DFT results

beta-Si$_3$N$_4$ in P6$_3$/m, no. 176, Si-site Al complexed with Si-site C, charge -1, Cs symmetry, local vibrational mode: the highest of 2, in a phonon gap by PBEsol at r²SCAN's lattice (remark: its lab check passed, but had no case like this) -> harmonic wavenumber 818 cm-1
m-HfO$_2$, Hf-site Mg complexed with a H interstitial defect, charge -1, C1 symmetry, local vibrational mode: the highest of 3, mainly a stretch of O-H by r²SCAN (remark: rough, as the stretch pulls hard on its neighbours) -> harmonic wavenumber 3172 cm-1, harmonic wavenumber (D in place of the defect's H) 2313 cm-1, harmonic wavenumber (¹⁸O in place of ¹⁶O at an O 0.99 Å from the defect's H) 3161 cm-1
OH-functionalized Si(111) surface with one group bonded to each top-layer Si, band of the bend of OH bonded to Si (mixed with the motion of the slab's own bonds; 9 modes per cell), in-plane cell area of 1.2 nm² by GGA-PBEsol (remark: an idealized termination) -> harmonic wavenumber (intensity-weighted mean) 919 cm-1
a-SiO$_2$ (4.1 OH/nm²), band of the bend of CH bonded to two C (mixed with the C-C stretch of CH bonded to two C; the 2nd highest in wavenumber of 6 such; one mode per cell) at the reacting site after the step O-H* + SiPh(OMe)3 → O-SiPh(OMe)2* + MeOH, in-plane cell area of 1.5 nm² by rev-vdW-DF2 (remark: such values missed their lab check in r2SCAN+rVV10; one small patch, and a learned potential made the glass; the product may have lower forms) -> harmonic wavenumber 1421 cm-1
α-Al$_2$O$_3$, Al-site C complexed with a missing Al atom, charge -2, C3 symmetry, local vibrational mode: the 2nd highest of 2, mostly of atoms other than the defect's C by RPBE at r²SCAN's lattice (remark: its lab check passed, but had no case like this) -> harmonic wavenumber 1072 cm-1
pristine Co(0001), gain peak (mostly the umbrella of CH3 bonded to C) in the infrared difference spectrum (after less before, reacting groups only, field normal to the surface, 20 cm-1 line width) of the step EtSH → SEt* + H* (EtSH dissociates at a bond to H), in-plane cell area of 0.8 nm² by r²SCAN+rVV10 (remark: such values missed their lab check in r2SCAN+rVV10; the product may have lower forms) -> harmonic wavenumber 1384 cm-1
zinc-blende Si$_{0.5}$Ge$_{0.5}$ in F$\bar{4}$3m, no. 216, Ge-site B complexed with a H interstitial defect, an ordered alloy, charge 0, C3v symmetry, local vibrational mode: the 6th highest of 6, in a phonon gap by r²SCAN (remark: its lab check passed, but had no case like this) -> harmonic wavenumber 274 cm-1, harmonic wavenumber (¹⁰B in place of ¹¹B at the defect's B) 275 cm-1, harmonic wavenumber (³⁰Si in place of ²⁸Si at a Si 1.63 Å from the defect's H) 270 cm-1
gaseous CrCl2⁻, sextet, anion of: chromium dichloride by ωB97X-D3(BJ) -> harmonic wavenumber (mode 1 of 4 in ascending order) 76 cm-1, harmonic wavenumber (mode 2 of 4 in ascending order) 80 cm-1, harmonic wavenumber (mode 3 of 4 in ascending order) 257 cm-1, harmonic wavenumber (mode 4 of 4 in ascending order) 367 cm-1